{"formula": "gas-phase electron-impact dissociative ionization e + TaH₂ → TaH⁺ + H + 2e", "xc": "CCSD(T)//ωB97X-D3(BJ)", "remark": "not checked against measurements; a ground state's spin is unsure", "thermochemical threshold energy at 0 K [eV]": 10.01}
{"formula": "gas-phase ion-pair formation e⁻ + Ru(CO)2(PMe3) → Ru(CO)(PMe3)⁻ + CO⁺ + e⁻", "xc": "ωB97M-V//ωB97X-D3(BJ)", "remark": "not checked against measurements", "thermochemical threshold energy at 0 K [eV]": 15.57}
{"formula": "cleavage of the GeH₃–vinyl bond upon electron attachment to the isolated molecule to give the GeH₃⁻ anion and C₂H₃", "xc": "CCSD(T)//ωB97X-D3(BJ)", "remark": "not checked against measurements", "thermochemical threshold energy at 0 K [eV]": 2.05}
{"formula": "gas-phase ion-pair formation e⁻ + GaMe2(O2CH) → GaMe(O2CH)⁺ + CH3⁻ + e⁻", "xc": "PBE0-D3(BJ)//ωB97X-D3(BJ)", "remark": "not checked against measurements", "thermochemical threshold energy at 0 K [eV]": 10.00}
{"formula": "gas-phase dissociative electron attachment e⁻ + BMe2(PH3) → BMe(PH3) + CH3⁻", "xc": "B2GP-PLYP-D3(BJ)//ωB97X-D3(BJ)", "remark": "not checked against measurements; a ground state's spin is unsure", "thermochemical threshold energy at 0 K [eV]": 3.93}
{"formula": "capture of a free electron by vapor-phase SnF₄(AsH₃) with dissociation to SnF₄⁻ + AsH₃", "xc": "B2GP-PLYP-D3(BJ)//ωB97X-D3(BJ)", "remark": "not checked against measurements", "thermochemical threshold energy at 0 K [eV]": -1.95}
{"formula": "gas-phase ion-pair formation e⁻ + BMe2(OH) → BMe(OH)⁺ + CH3⁻ + e⁻", "xc": "CCSD(T)//ωB97X-D3(BJ)", "remark": "not checked against measurements", "thermochemical threshold energy at 0 K [eV]": 10.55}
{"formula": "the gas-phase dissociative ionization e⁻ + ZrF4(CO) → ZrF4 + CO⁺ + 2 e⁻", "xc": "r2SCAN-D4//ωB97X-D3(BJ)", "remark": "not checked against measurements", "thermochemical threshold energy at 0 K [eV]": 14.12}
{"formula": "the gas-phase dissociative ionization e⁻ + MoCp(allyl)(CO) → MoCp(CO)⁺ + allyl + 2 e⁻", "xc": "B2GP-PLYP-D3(BJ)//ωB97X-D3(BJ)", "remark": "not checked against measurements; a ground state's spin is unsure", "thermochemical threshold energy at 0 K [eV]": 10.11}
{"formula": "gas-phase dissociative electron attachment e⁻ + Me2SO → CH3S(O)CH2 + H⁻", "case": "parent molecule: dimethyl sulfoxide", "xc": "CCSD(T)//ωB97X-D3(BJ)", "remark": "not checked against measurements", "thermochemical threshold energy at 0 K [eV]": 3.60}
{"formula": "gas-phase dissociative ionization e⁻ + Zr(vinyl)(OMe)3 → Zr(OMe)3⁺ + C2H3 + 2 e⁻", "xc": "ωB97M-V//ωB97X-D3(BJ)", "remark": "not checked against measurements", "thermochemical threshold energy at 0 K [eV]": 9.32}
{"formula": "electron-induced ion-pair dissociation of gaseous BCl₃(OH₂) into H₂O⁺ and BCl₃⁻", "xc": "ωB97M-V//ωB97X-D3(BJ)", "remark": "not checked against measurements", "thermochemical threshold energy at 0 K [eV]": 12.31}
{"formula": "the gas-phase dissociative ionization e⁻ + InHF2 → InF2⁺ + H + 2 e⁻", "xc": "CCSD(T)//ωB97X-D3(BJ)", "remark": "not checked against measurements", "thermochemical threshold energy at 0 K [eV]": 11.95}
{"formula": "gas-phase dissociative ionization e⁻ + WO2(OH)(OtBu) → WO2(OtBu)⁺ + OH + 2 e⁻", "xc": "ωB97M-V//ωB97X-D3(BJ)", "remark": "not checked against measurements", "thermochemical threshold energy at 0 K [eV]": 13.62}
{"formula": "gas-phase dissociative electron attachment e⁻ + AlH(SiMe3) → AlH⁻ + SiMe3", "xc": "PBE0-D3(BJ)//ωB97X-D3(BJ)", "remark": "not checked against measurements", "thermochemical threshold energy at 0 K [eV]": 1.31}
{"formula": "O atom elimination from MoOCl(NH₂) upon gas-phase electron capture to leave the MoCl(NH₂)⁻ anion", "xc": "r2SCAN-D4//ωB97X-D3(BJ)", "remark": "not checked against measurements; a ground state's spin is unsure", "thermochemical threshold energy at 0 K [eV]": 5.52}